Computed values

| compound | symmetry | case | experiment | functional | remark | work function [eV] |
|---|---|---|---|---|---|---|
| AgNaO(110) surface | #216 | d_slab = 9.9 Å | - | PBE | - | 3.42 |
| Cu3Sn(0001) surface | #194 | d_slab = 4.3 Å | - | r²SCAN | - | 4.46 |
| Heusler TiRu2Al | Fm-3m | (110) surface, 8.5 Å film | - | PBE | - | 4.37 |
| CoMnPb(11-20) surface | #194 | d_slab = 4.5 Å | - | PBE | - | 4.01 |
| orthorhombic GeNi(100) surface | - | d_slab = 8.0 Å | - | PBE | - | 4.42 |
| Al | - | (111) thin film, thickness of about 9 Å, with substitution of the outermost Al by In | - | revPBE | - | 3.57 |
| delta′-NbN | P63/mmc | (10-10) surface, 5.2 Å film | NbN (phase not stated): work function 3.92 eV | PBE | - | 3.52 |
| InPb | - | (010) thin film, approx. thickness: 10 Å, orientation: {110} (parent cubic basis), substitution: Mg for outermost In | - | LDA | - | 3.90 |
| hcp Re(11-20) surface | - | d_slab = 5.5 Å | work function 5.08 eV (single crystal, (11-20) face, clean surface, field emission) | PBEsol | - | 4.22 |
| GaGeLi(11-20) surface | #186 | d_slab = 8.4 Å | - | LDA | doubtful | 3.80 |
| NiSi2 | - | (111) thin film, thickness of about 12 Å, with substitution of the outermost Si by Cu | - | rSCAN | - | 4.24 |
| Ge2Nb(001) surface | #139 | d_slab = 12.7 Å | - | r²SCAN | - | 4.21 |